Simulation summary

ωB97X-D3(BJ) gives gaseous Bi(NH2)2 (name: diamidobismuth) a Hirshfeld atomic charge of Bi of 0.34 e, a net charge of each amido ligand from Hirshfeld population analysis of -0.17 e, a Hirshfeld atomic spin population of bismuth of 0.84 and a Hirshfeld spin on each NH2 group of 0.08.
ωB97X-D3(BJ) predicts that gaseous Bi(SH)2 (name: bis(sulfanyl)bismuth) has a Hirshfeld atomic charge of Bi of 0.30 e, a Hirshfeld partial charge on each hydrosulfide ligand of -0.15 e, a Hirshfeld atomic spin population of bismuth of 0.84 and a Hirshfeld spin population on each sulfanyl ligand of 0.08.
ωB97X-D3(BJ) predicts that gaseous Bi(OtBu)3 (name: tris(tert-butoxo)bismuth) has a Hirshfeld atomic charge of Bi of 0.66 e, a least positive Hirshfeld charge on one tert-butoxo ligand of -0.25 e and a most positive Hirshfeld charge on one tert-butoxo ligand of -0.20 e.
ωB97X-D3(BJ) gives gaseous BiF⁺ (doublet, cation of: bismuth monofluoride) a Hirshfeld atomic charge of Bi of 1.18 e, a Hirshfeld atomic charge of F of -0.18 e, a Hirshfeld atomic spin population of bismuth of 0.94 and a Hirshfeld atomic spin population of fluorine of 0.06.
ωB97X-D3(BJ) gives gaseous BiCl3⁺ (doublet, cation of: bismuth trichloride) a Hirshfeld atomic charge of Bi of 0.87 e, a minimum Hirshfeld atomic charge q(Cl) of -0.05 e, a max. Hirshfeld charge on one Cl atom of 0.09 e, a Hirshfeld atomic spin population of bismuth of -0.01, a lowest Hirshfeld spin population (N_α − N_β) on one Cl atom of -0.01 and a maximum Hirshfeld N_α − N_β on one Cl atom of 0.51.
ωB97X-D3(BJ) predicts that gaseous BiBr3 (name: bismuth tribromide) has a Hirshfeld atomic charge of Bi of 0.53 e and a Hirshfeld partial charge on each bromine atom of -0.18 e.
ωB97X-D3(BJ) predicts that gaseous Bi(SH)3⁺ (doublet, cation of: tris(sulfanyl)bismuth) has a Hirshfeld atomic charge of Bi of 0.64 e, a least positive Hirshfeld charge on one sulfanyl ligand of 0.02 e, a most positive Hirshfeld charge on one sulfanyl ligand of 0.17 e, a Hirshfeld atomic spin population of bismuth of -0.01, a lowest Hirshfeld spin population on one sulfanyl ligand of -0.01 and a highest Hirshfeld spin population on one sulfanyl ligand of 0.53.
ωB97X-D3(BJ) predicts that gaseous Bi(OtBu)⁺ (doublet, cation of: (tert-butoxo)bismuth) has a Hirshfeld atomic charge of Bi of 0.91 e, a total Hirshfeld charge of the OC(CH₃)₃ fragment of 0.09 e, a Hirshfeld atomic spin population of bismuth of 0.92 and a Hirshfeld spin on the OC(CH3)3 fragment of 0.08.